Simulation summary

CdAl2S3Se in P1 by HSE06 → calculated largest gap near E_F 3.559 eV, calculated highest occupied to lowest unoccupied eigenvalue gap 3.559 eV
monoclinic MoZrTi2Se6S2 in C2 by rVV10 → net magnetization 0.15 Bohr magnetons per atom